Relaxed structures from a DFT study of the gas-phase addition MoO2Cl2 + SiH3N(CH3)2 → MoO(N(CH3)2)(SiH3O)Cl2

They can include metastable forms and fragments. Learned potentials proposed many of the starting structures.

A free molecule (2 C, 2 Cl, 9 H, 1 Mo, 1 N, 2 O and 1 Si atoms, singlet), relaxed in ωB97X-D3(BJ):
18
pbc="F F F"
Mo -0.598 0.93 -0.292
C 2.213 1.411 0.575
H 1.896 2.445 0.397
H 3.116 1.199 -0.021
H 2.452 1.283 1.644
N 1.157 0.484 0.202
C 1.49 -0.919 0.355
H 0.65 -1.555 0.037
H 1.711 -1.137 1.413
H 2.365 -1.165 -0.27
Cl -1.206 0.344 1.911
Cl -0.086 0.234 -2.473
O -0.624 2.569 -0.328
O -2.31 0.272 -0.698
Si -2.928 -1.256 -0.626
H -3.916 -1.351 0.474
H -1.812 -2.211 -0.377
H -3.571 -1.578 -1.922
